r²SCAN+rVV10 predicts that the ligand transfer F* + SiCl(CH3)3 → Cl* + SiF(CH3)3, which hands Cl to a top Al atom (originally bonded to 2 O and 2 F) on fluorinated α-Al2O3(0001) with 10.2 F/nm² (cell area 1.37 nm²) (remark: the starting site has a lower form) has a length of the new Cl-Al bond in the product of 2.06 Å.